Relaxed structures from a DFT study of Te on As's site at the As core of the Frank partial of vacancy type in GaAs (F-43m)

They can include metastable forms and reference structures, such as a clean host or a free molecule. Learned potentials proposed many of the starting structures, and made any amorphous part.

The defect in the dipole's cell (As307Ga308Te, charge +1), relaxed in r2SCAN:
616
Lattice="21.3215 -21.2769 -1.8854 20.0624 21.2769 1.9412 0 0 16.0337" pbc="T T T"
As 23.959 -11.866 0.05
Ga 26.269 -11.03 0.028
As 26.29 -8.576 0.032
Ga 28.536 -7.606 0.006
As 33.078 -7.424 0.03
Ga 7.866 -6.649 0.043
As 28.512 -5.2 0.021
Ga 24.007 -4.539 0.04
As 7.915 -4.18 0.031
Ga 30.556 -3.874 0.034
As 35.283 -3.726 0.049
Ga 10.28 -3.633 -0.032
Ga 3.349 -2.974 0.028
As 24.102 -2.107 0.039
Ga 29.54 -1.694 0.034
Ga 26.364 -1.221 0.02
As 3.488 -0.489 0.036
As 37.711 -0.353 0.049
As 19.105 -18.342 0.091
Ga 21.489 -17.58 0.094
As 21.579 -15.117 0.072
Ga 23.926 -14.323 0.058
Ga 16.942 -14.1 0.077
As 16.999 -11.635 0.07
Ga 19.342 -10.945 0.065
Ga 12.43 -10.406 0.077
As 19.377 -8.496 0.062
As 12.446 -7.951 0.089
Ga 21.697 -7.75 0.052
Ga 14.813 -7.39 0.059
Ga 35.287 -6.246 0.05
As 21.708 -5.306 0.052
As 14.847 -4.958 0.06
Ga 17.192 -4.327 0.066
Ga 37.642 -2.848 0.055
As 17.247 -1.909 0.088
Ga 19.561 -1.171 0.067
Ga 12.703 -0.598 0.095
Ga 14.957 2.117 0.215
As 12.6 1.736 0.873
Ga 9.716 7.726 1.765
Te 7.401 6.149 1.94
As 14.105 7.658 1.924
As 9.548 10.127 1.871
As 16.314 11.028 1.949
Ga 11.723 11.382 1.91
As 27.464 -11.754 2.048
Ga 29.693 -10.602 2.036
As 29.757 -8.144 2.033
Ga 25.146 -7.759 2.04
Ga 31.898 -6.771 2.043
As 25.151 -5.31 2.041
Ga 27.41 -4.381 2.026
As 31.888 -4.266 2.04
As 4.501 -3.844 2.033
Ga 6.891 -3.188 2.035
Ga 34.057 -2.929 2.047
As 27.727 -1.951 2.029
Ga 22.995 -1.246 2.047
As 7.167 -0.672 2.026
As 34.066 -0.304 2.04
Ga 4.791 0.268 2.023
Ga 31.873 0.995 2.029
As 22.989 1.18 2.044
Ga 25.296 1.955 2.031
As 4.922 2.772 2.012
Ga 7.354 3.309 2.028
As 32.156 3.477 2.021
Ga 34.54 4.032 2.023
As 25.301 4.361 2.022
As 18.538 4.524 2.041
Ga 27.646 4.927 2.019
Ga 20.828 5.304 2.024
As 34.65 6.518 2.013
As 27.726 7.359 2.004
As 20.849 7.742 1.992
Ga 30.103 7.862 2.007
Ga 23.163 8.479 1.996
Ga 16.352 8.588 1.962
As 30.125 10.319 1.999
As 23.189 10.921 1.982
Ga 25.529 11.6 1.988
Ga 18.62 11.866 1.964
As 25.563 14.047 1.978
As 18.638 14.321 1.954
Ga 20.978 15.099 1.966
As 21.041 17.558 1.958
As 22.674 -18.411 2.105
Ga 17.935 -17.49 2.094
As 25.082 -15.155 2.077
As 18.06 -15.011 2.08
Ga 20.417 -14.274 2.078
As 20.475 -11.812 2.068
As 13.547 -11.337 2.071
Ga 22.806 -11.037 2.061
Ga 15.897 -10.715 2.074
As 22.838 -8.582 2.054
As 15.922 -8.265 2.074
As 8.96 -7.572 2.055
Ga 18.267 -7.62 2.067
Ga 11.309 -6.97 2.064
As 18.294 -5.184 2.071
As 11.325 -4.486 2.07
Ga 20.607 -4.451 2.059
Ga 13.733 -4.117 2.066
As 20.689 -2.015 2.061
As 13.708 -1.72 2.074
Ga 16.086 -1.076 2.08
Ga 38.949 0.454 2.052
As 16.258 1.316 2.089
Ga 18.525 2.095 2.06
Ga 14.005 5.264 2.121
Ga 27.368 -14.227 2.194
As 11.573 4.746 2.541
As 12.751 1.494 3.382
As 10.884 6.884 3.692
Ga 12.932 8.29 3.917
As 12.901 10.721 3.924
As 15.152 14.255 3.943
As 17.503 17.599 3.948
As 19.967 20.874 3.949
As 12.449 -7.94 4.045
Ga 28.511 -7.571 4.032
As 33.078 -7.459 4.043
As 28.498 -5.176 4.039
Ga 24.011 -4.542 4.048
Ga 30.554 -3.871 4.042
As 35.281 -3.732 4.049
Ga 3.349 -2.977 4.032
Ga 29.539 -1.692 4.018
Ga 26.367 -1.226 4.045
As 3.492 -0.493 4.009
Ga 1.156 0.389 3.998
As 30.534 0.502 4.038
Ga 35.358 0.516 4.036
As 26.398 1.154 4.045
Ga 21.861 2.02 4.048
Ga 15.048 2.111 4.027
As 35.617 3.048 4.032
Ga 3.74 3.637 4.016
As 28.736 4.119 4.042
As 21.915 4.453 4.036
Ga 31.123 4.479 4.037
Ga 24.222 5.192 4.042
Ga 17.436 5.348 4.044
As 31.211 6.937 4.017
Ga 33.574 7.481 4.019
As 24.274 7.622 4.001
As 17.446 7.781 3.987
Ga 26.613 8.274 3.987
Ga 19.743 8.586 3.997
As 26.643 10.707 3.986
As 19.752 11.034 3.975
Ga 29.017 11.246 4
Ga 15.144 11.778 3.953
Ga 22.079 11.793 3.983
As 22.12 14.249 3.973
Ga 24.473 14.959 3.984
Ga 17.471 15.13 3.956
Ga 19.871 18.396 3.958
As 19.103 -18.345 4.103
Ga 21.487 -17.585 4.111
As 21.567 -15.12 4.089
Ga 23.912 -14.337 4.093
Ga 16.941 -14.105 4.083
As 23.955 -11.873 4.066
As 16.999 -11.64 4.075
Ga 26.261 -11.018 4.062
Ga 19.342 -10.947 4.074
Ga 12.437 -10.394 4.06
As 26.278 -8.565 4.05
As 19.378 -8.498 4.069
Ga 21.699 -7.751 4.061
Ga 14.812 -7.37 4.084
Ga 7.859 -6.646 4.06
Ga 35.281 -6.257 4.057
As 21.711 -5.307 4.06
As 14.838 -4.932 4.094
Ga 17.188 -4.324 4.076
As 7.9 -4.173 4.066
Ga 37.639 -2.849 4.063
As 24.104 -2.109 4.052
As 17.246 -1.905 4.066
Ga 19.56 -1.165 4.055
Ga 12.711 -0.793 4.133
As 37.709 -0.353 4.054
As 19.561 1.265 4.09
As 8.564 2.558 4.085
As 15.172 4.505 4.085
Ga 10.27 -3.658 4.177
Ga 8.249 0.057 4.162
Ga 11.041 3.08 4.249
As 10.358 -1.241 4.819
Ga 28.613 1.83 4.799
Ga 9.555 7.359 5.799
As 9.605 9.893 5.841
As 7.357 6.142 5.935
As 14.013 7.527 5.947
Ga 11.701 11.327 5.927
As 27.487 -11.797 6.039
Ga 29.713 -10.654 5.965
As 29.774 -8.179 6.004
Ga 31.894 -6.772 6.039
Ga 27.407 -4.372 6.047
As 31.889 -4.262 6.046
As 4.466 -3.861 6.045
As 27.746 -1.946 6.046
As 34.126 -0.335 6.049
Ga 4.662 0.32 6.034
Ga 31.932 0.873 6.039
As 22.944 1.17 6.049
Ga 25.222 1.915 6.038
As 4.944 2.808 6.01
As 32.153 3.412 6.029
Ga 7.358 3.581 6.032
Ga 34.525 4.022 6.034
As 25.343 4.343 6.027
Ga 27.672 5.062 6.024
Ga 20.811 5.292 6.041
As 34.648 6.509 6.026
As 27.712 7.458 6.011
As 20.861 7.734 5.998
Ga 30.107 7.882 6.015
Ga 16.267 8.521 5.983
Ga 23.173 8.479 6.003
As 30.133 10.334 6.007
As 23.191 10.92 5.989
As 16.289 10.982 5.963
Ga 25.535 11.58 5.997
Ga 18.599 11.844 5.975
As 25.562 14.033 5.991
As 18.628 14.305 5.964
Ga 20.97 15.09 5.973
As 21.039 17.553 5.964
As 22.686 -18.408 6.117
Ga 17.931 -17.489 6.103
As 25.132 -15.149 6.079
As 18.053 -15.009 6.091
Ga 20.409 -14.273 6.091
Ga 27.485 -14.303 6.07
As 20.472 -11.811 6.078
As 13.536 -11.316 6.077
Ga 22.804 -11.036 6.071
Ga 15.895 -10.728 6.079
As 22.836 -8.58 6.065
As 15.923 -8.284 6.076
Ga 25.142 -7.752 6.056
As 8.974 -7.579 6.062
Ga 18.265 -7.625 6.074
Ga 11.359 -7.099 6.078
As 25.149 -5.304 6.055
As 18.29 -5.191 6.076
As 11.412 -4.671 6.086
Ga 20.602 -4.457 6.065
Ga 13.745 -4.013 6.101
Ga 6.832 -3.187 6.069
Ga 34.072 -2.946 6.054
As 20.661 -2.023 6.066
As 13.855 -1.567 6.143
Ga 22.972 -1.256 6.054
Ga 16.206 -1.033 6.087
As 6.917 -0.658 6.095
Ga 38.956 0.451 6.06
As 16.057 1.369 6.134
Ga 18.39 2.109 6.079
As 18.509 4.535 6.068
Ga 13.903 5.078 6.072
As 12.108 3.437 6.384
As 10.384 -1.195 7.345
Ga 28.613 1.832 7.272
As 10.712 6.863 7.84
Ga 12.838 8.208 7.935
As 12.881 10.668 7.936
Ga 26.282 -11.032 8.046
As 26.29 -8.576 8.049
Ga 28.536 -7.607 8.024
As 33.072 -7.45 8.047
As 28.512 -5.201 8.038
Ga 10.279 -3.627 7.987
Ga 3.351 -2.964 8.049
Ga 26.363 -1.219 8.036
Ga 8.334 0.192 7.966
Ga 1.157 0.394 8.037
As 30.532 0.502 8.038
As 26.399 1.159 8.033
As 8.587 2.815 8.049
As 35.615 3.044 8.039
Ga 3.759 3.651 8.013
As 28.736 4.125 8.012
As 21.923 4.45 8.039
Ga 31.124 4.481 8.018
Ga 24.227 5.191 8.014
As 31.211 6.938 8.017
Ga 33.57 7.495 8.023
As 24.273 7.62 8.012
As 17.456 7.779 7.983
Ga 26.612 8.271 8.033
Ga 19.749 8.583 7.993
As 26.64 10.703 8.012
As 19.753 11.03 7.981
Ga 29.012 11.243 8.01
Ga 15.119 11.762 7.957
Ga 22.077 11.789 7.99
As 15.145 14.246 7.951
As 22.111 14.243 7.981
Ga 24.46 14.947 7.989
Ga 17.466 15.128 7.964
As 17.504 17.599 7.956
Ga 19.877 18.399 7.966
As 19.991 20.877 7.959
As 19.102 -18.343 8.108
Ga 21.486 -17.579 8.111
As 21.578 -15.116 8.09
Ga 23.931 -14.334 8.078
Ga 16.94 -14.099 8.094
As 23.966 -11.871 8.067
As 16.998 -11.635 8.087
Ga 19.341 -10.945 8.082
Ga 12.43 -10.406 8.095
As 19.376 -8.496 8.079
As 12.447 -7.952 8.107
Ga 21.695 -7.749 8.069
Ga 14.813 -7.39 8.076
Ga 7.867 -6.649 8.062
Ga 35.278 -6.258 8.067
As 21.707 -5.305 8.069
As 14.848 -4.958 8.078
Ga 24.005 -4.536 8.057
Ga 17.192 -4.327 8.083
As 7.916 -4.18 8.052
Ga 30.556 -3.875 8.051
As 35.281 -3.733 8.066
Ga 37.639 -2.851 8.072
As 24.101 -2.104 8.055
As 17.246 -1.908 8.105
Ga 29.541 -1.694 8.051
Ga 19.56 -1.171 8.084
Ga 12.703 -0.596 8.113
As 3.493 -0.477 8.063
As 37.709 -0.355 8.066
Ga 35.358 0.514 8.061
As 19.568 1.259 8.052
Ga 21.865 2.017 8.055
As 15.113 4.519 8.115
Ga 17.391 5.349 8.077
Ga 14.955 2.116 8.233
Ga 10.73 4.354 8.161
As 12.598 1.736 8.889
Ga 9.478 7.576 9.799
As 14.098 7.656 9.938
As 9.537 10.033 9.891
Ga 11.69 11.342 9.927
Ga 27.456 -14.284 10.035
Ga 29.687 -10.613 10.025
As 29.762 -8.153 10.045
Ga 27.409 -4.378 10.04
As 4.505 -3.84 10.05
As 27.727 -1.949 10.045
As 7.172 -0.659 10.041
Ga 4.812 0.31 10.039
Ga 31.873 0.995 10.046
Ga 25.296 1.955 10.049
As 4.966 2.814 10.028
As 32.156 3.477 10.038
Ga 7.37 3.602 10.035
Ga 34.539 4.032 10.04
As 25.301 4.361 10.039
Ga 27.646 4.927 10.036
Ga 20.828 5.303 10.041
As 7.367 6.182 9.956
As 34.648 6.518 10.029
As 27.726 7.359 10.021
As 20.852 7.741 10.008
Ga 30.104 7.862 10.024
Ga 23.165 8.479 10.013
Ga 16.345 8.586 9.978
As 30.125 10.318 10.016
As 23.19 10.921 9.999
As 16.312 11.027 9.966
Ga 25.53 11.6 10.006
Ga 18.619 11.866 9.98
As 25.564 14.047 9.996
As 18.639 14.322 9.971
Ga 20.979 15.101 9.983
As 21.043 17.561 9.976
As 22.676 -18.409 10.118
Ga 17.934 -17.49 10.11
As 25.117 -15.147 10.082
As 18.057 -15.011 10.097
Ga 20.414 -14.274 10.091
As 20.475 -11.811 10.084
As 27.474 -11.782 10.054
As 13.547 -11.337 10.088
Ga 22.807 -11.038 10.07
Ga 15.897 -10.715 10.091
As 22.838 -8.582 10.069
As 15.922 -8.265 10.091
Ga 25.144 -7.755 10.051
As 8.961 -7.573 10.072
Ga 18.267 -7.62 10.084
Ga 11.31 -6.969 10.081
Ga 31.897 -6.776 10.054
As 25.15 -5.307 10.056
As 18.294 -5.184 10.088
As 11.326 -4.485 10.087
Ga 20.607 -4.45 10.076
As 31.89 -4.27 10.055
Ga 13.733 -4.116 10.084
Ga 6.893 -3.176 10.052
Ga 34.057 -2.931 10.063
As 20.688 -2.015 10.078
As 13.707 -1.72 10.092
Ga 22.994 -1.245 10.064
Ga 16.085 -1.076 10.097
As 34.065 -0.305 10.057
Ga 38.949 0.454 10.068
As 22.989 1.181 10.061
As 16.257 1.315 10.108
Ga 18.524 2.094 10.078
As 18.538 4.523 10.059
Ga 13.997 5.263 10.14
As 11.571 4.747 10.55
As 12.744 1.498 11.402
As 10.856 6.89 11.674
Ga 12.906 8.286 11.918
As 12.898 10.717 11.937
Ga 26.262 -11.016 12.043
Ga 28.51 -7.569 12.035
Ga 3.352 -2.967 12.045
Ga 29.54 -1.691 12.032
As 3.499 -0.481 12.016
Ga 1.16 0.393 12.012
Ga 15.043 2.111 12.043
As 35.616 3.047 12.049
Ga 3.741 3.651 12.007
As 31.211 6.936 12.034
Ga 33.573 7.48 12.037
As 24.275 7.621 12.018
As 17.448 7.78 11.998
Ga 26.614 8.273 12.004
Ga 19.744 8.586 12.012
As 26.644 10.707 12.003
As 19.753 11.034 11.991
Ga 29.018 11.245 12.017
Ga 15.139 11.777 11.967
Ga 22.08 11.795 11.999
As 15.151 14.253 11.959
As 22.122 14.251 11.989
Ga 24.475 14.963 12
Ga 17.47 15.13 11.973
As 17.503 17.599 11.965
Ga 19.871 18.397 11.975
As 19.967 20.875 11.966
As 19.105 -18.344 12.118
Ga 21.488 -17.584 12.121
As 21.57 -15.12 12.098
Ga 23.916 -14.336 12.075
Ga 16.941 -14.105 12.099
As 23.956 -11.872 12.077
As 16.999 -11.64 12.092
Ga 19.342 -10.947 12.088
Ga 12.437 -10.394 12.077
As 26.277 -8.564 12.058
As 19.378 -8.498 12.086
As 12.449 -7.94 12.061
Ga 21.699 -7.751 12.075
As 33.078 -7.459 12.057
Ga 14.812 -7.37 12.101
Ga 7.859 -6.645 12.075
Ga 35.281 -6.257 12.073
As 21.711 -5.307 12.077
As 28.497 -5.174 12.051
As 14.838 -4.933 12.111
Ga 24.011 -4.541 12.065
Ga 17.188 -4.324 12.093
As 7.901 -4.172 12.078
Ga 30.553 -3.87 12.055
As 35.281 -3.732 12.065
Ga 37.639 -2.849 12.079
As 24.104 -2.109 12.069
As 17.246 -1.905 12.083
Ga 19.559 -1.165 12.073
Ga 26.367 -1.225 12.062
As 37.708 -0.353 12.07
As 30.534 0.503 12.055
Ga 35.358 0.516 12.053
As 26.399 1.154 12.062
As 19.561 1.265 12.108
Ga 21.861 2.02 12.066
As 8.551 2.606 12.062
As 28.736 4.119 12.059
As 15.171 4.505 12.101
As 21.915 4.453 12.053
Ga 31.123 4.479 12.054
Ga 24.222 5.192 12.059
Ga 17.435 5.348 12.061
Ga 10.269 -3.651 12.192
Ga 12.708 -0.789 12.15
Ga 8.249 0.099 12.164
Ga 11.024 3.09 12.26
As 10.353 -1.231 12.831
Ga 28.613 1.83 12.817
Ga 9.572 7.35 13.795
As 9.607 9.889 13.841
Ga 27.411 -14.239 13.904
Ga 29.724 -10.639 13.949
As 7.366 6.137 13.887
As 14.017 7.529 13.943
Ga 11.7 11.326 13.939
As 27.482 -11.764 14.043
As 29.769 -8.169 14.014
Ga 31.895 -6.766 14.049
Ga 4.662 0.322 14.046
As 4.947 2.809 14.009
As 32.153 3.412 14.047
Ga 7.364 3.574 14.035
As 25.343 4.343 14.045
Ga 27.672 5.062 14.042
As 34.648 6.509 14.043
As 27.712 7.458 14.029
As 20.861 7.734 14.014
Ga 30.107 7.882 14.032
Ga 16.27 8.522 13.991
Ga 23.173 8.48 14.019
As 30.133 10.334 14.024
As 23.191 10.921 14.006
As 16.291 10.984 13.976
Ga 25.535 11.58 14.013
Ga 18.6 11.845 13.99
As 25.563 14.033 14.006
As 18.63 14.307 13.979
Ga 20.972 15.094 13.989
As 21.042 17.557 13.979
As 22.687 -18.408 14.13
Ga 17.933 -17.489 14.119
As 25.11 -15.152 14.083
As 18.057 -15.009 14.107
Ga 20.413 -14.273 14.102
As 20.472 -11.811 14.094
As 13.536 -11.317 14.094
Ga 22.802 -11.035 14.079
Ga 15.895 -10.728 14.096
As 22.837 -8.579 14.08
As 15.923 -8.284 14.093
Ga 25.143 -7.755 14.067
As 8.974 -7.578 14.078
Ga 18.266 -7.625 14.091
Ga 11.359 -7.098 14.093
As 25.15 -5.307 14.07
As 18.29 -5.191 14.093
As 11.412 -4.671 14.099
Ga 20.603 -4.457 14.082
Ga 27.408 -4.373 14.062
As 31.887 -4.258 14.06
Ga 13.745 -4.012 14.117
As 4.466 -3.86 14.056
Ga 6.833 -3.186 14.078
Ga 34.073 -2.944 14.07
As 20.661 -2.024 14.084
As 27.747 -1.947 14.062
Ga 22.972 -1.257 14.071
Ga 16.205 -1.033 14.104
As 6.918 -0.655 14.093
As 34.126 -0.334 14.065
Ga 38.957 0.452 14.076
Ga 31.932 0.873 14.056
As 22.944 1.169 14.067
As 16.056 1.37 14.15
Ga 25.223 1.915 14.056
Ga 18.39 2.11 14.096
Ga 34.525 4.022 14.051
As 18.51 4.536 14.085
Ga 13.903 5.081 14.086
Ga 20.811 5.293 14.058
As 13.855 -1.567 14.159
As 12.107 3.437 14.39
Ga 28.613 1.831 15.289
As 10.387 -1.205 15.356
As 10.761 6.853 15.827
Ga 12.875 8.221 15.939
As 12.888 10.678 15.949
Ga 8.332 0.155 15.97
As 8.605 2.766 16.042
Ga 3.762 3.64 16.005
As 28.736 4.125 16.029
Ga 31.124 4.481 16.035
Ga 24.227 5.191 16.031
As 31.211 6.938 16.035
Ga 33.57 7.495 16.041
As 24.272 7.621 16.029
As 17.454 7.781 15.997
Ga 26.611 8.271 16.05
Ga 19.749 8.584 16.008
As 26.64 10.703 16.029
As 19.753 11.03 15.997
Ga 29.012 11.243 16.027
Ga 15.127 11.767 15.971
Ga 22.077 11.789 16.007
As 22.111 14.243 15.997
As 15.147 14.25 15.967
Ga 24.461 14.948 16.003
Ga 17.469 15.13 15.979
As 17.505 17.601 15.972
Ga 19.878 18.4 15.981
As 19.992 20.879 15.972
Ga 1.156 0.392 16.051
As 30.532 0.502 16.055
Ga 35.359 0.515 16.078
As 26.399 1.158 16.05
As 19.568 1.259 16.069
Ga 21.866 2.017 16.072
As 35.616 3.045 16.056
As 15.114 4.521 16.129
As 21.923 4.45 16.056
Ga 17.392 5.351 16.093
Ga 10.752 4.332 16.194
